At the scalar-relativistic r²SCAN level, the isolated neutral O–Ba diatomic system (most stable electronic state found) shows a gap from the lowest to the next electron configuration found with the atoms 0.4 Å apart of 0.09 eV, a gap from the lowest to the next electron configuration found with the atoms 0.45 Å apart of 0.12 eV, a gap from the lowest to the next electron configuration found with the atoms 0.5 Å apart of 0.28 eV, a gap from the lowest to the next electron configuration found with the atoms 0.6 Å apart of 0.29 eV, a gap from the lowest to the next electron configuration found with the atoms 0.7 Å apart of 0.54 eV and a gap from the lowest to the next electron configuration found with the atoms 0.8 Å apart of 0.71 eV.
At the r²SCAN+rVV10 level, the reaction O-Hf(NMe2)3* + H2O → O-Hf(NMe2)2(OH)* + HNMe2 (co-reactant's ligand exchange; following O-H* + Hf(NMe2)4 → O-Hf(NMe2)3* + HNMe2; the grafted Hf is bonded to one O and one OH of the surface) on amorphous InGaZnO4 with 6.9 OH/nm² (in-plane supercell area 1.16 nm²) (remark: one patch of a glass that a learned potential made; other bonds change too; the saddle covers only a later part of the step) shows a zero-point correction to the activation barrier, from the start of the path of -0.04 eV and a ΔE_ZPE of the TS with respect to the separated reactants of 0.16 eV.